Within DFT (r2SCAN), InGaZnO4 (R3m) with Mn on 11.1% of the In sites (1.4×10²¹ cm⁻³) (crystal with Ga and Zn in separate layers, periodic array of neutral dopants, at the undoped r2SCAN lattice, no spin-orbit coupling) (remark: not checked against measurements) is found to have a calculated centroid of the majority-spin Mn d-derived in-gap level, measured from the valence band maximum of 1.08 eV, a calculated low-energy edge of the majority-spin manganese d level in the forbidden gap, referenced to the valence band top of 1.04 eV, a calculated top of the majority-spin Mn d level in the gap above the valence band edge of 1.13 eV, a filling of the majority-spin Mn d level in the gap of 100 % and a Mn weight of the majority-spin Mn d level in the band gap of 55 %.